amorphous InGaZnO4 (cooled at 3 K/ps), Zn atom (bonded to 4 O at 1.89 to 2.02 Å), defect-free, quenched sample 1; r2SCAN with semicore states (remark: such values missed their lab check; a learned potential made the glass); ⁶⁷Zn quadrupole coupling C_Q (eQV_zz/h): -12.1 MHz